Within r²SCAN+rVV10, orthorhombic ScYLu₂C₃ (space group #17) is found to have a bulk modulus of 94 GPa.